a-Nb2O5-ZrO2-Al2O3-Ta2O5 (molar ratio 30.5:58.2:6.4:5) / r2SCAN with HSE06's shift (remark: a learned potential made the glass) / calculated Tauc bandgap Eg 4.35 eV / refractive index n at λ = 633 nm 2.157
amorphous Fe57B20P13Co10 alloy / DFT-r2SCAN (remark: a learned potential made the glass) / mass density ρm 7.013 g/cm³ / ⟨CN⟩ 11.6 / average bond length 2.435 Å / formation energy -0.0879 eV per atom
amorphous ZrO2-doped SiO2 (9 mol% ZrO2) / r2SCAN+rVV10 (remark: a learned potential made the glass) / mass density ρm 2.441 g/cm³ / Young's modulus E 67.6 GPa / average number of nearest neighbors per cation 4.12 / average bond length 1.667 Å / formation energy -3.02 eV per atom
a-TiO2-Ta2O5 (molar ratio 69.3:30.7) / r2SCAN with HSE06's shift (remark: a learned potential made the glass) / calculated Tauc bandgap Eg 4.26 eV / refractive index n at λ = 633 nm 2.234